Simulation summary

| compound | case | functional | remark | core-level Ga 2p binding-energy shift (relative to its element's mean in the defect-free film) [eV] |
|---|---|---|---|---|
| InGaZnO4 (amorphous, low density, 4.75 g/cm³) | Ga atom (with a share of the trapped electrons; neighbours O at 1.84, 1.93 and 1.95 Å; nearest metal Zn at 2.40 Å; 3.74 Å from the defect) at an O vacancy holding one H (charge -1; as H on metal; the missing O was bonded to 1 Ga and 3 Zn; nearest metals Ga at 1.7 Å, Zn at 1.8 Å, Zn at 2.1 Å, Ga at 3.7 Å and In at 3.7 Å) | HSE06 ΔSCF on r2SCAN geometries | not checked against measurements; a learned potential made the glass; it may ionize in a larger cell; metals trap two of the electrons, and in HSE06 such forms are almost never as stable as charge +1; without the cell's charged background, about 0.2 eV higher per unit of positive charge | -1.07 |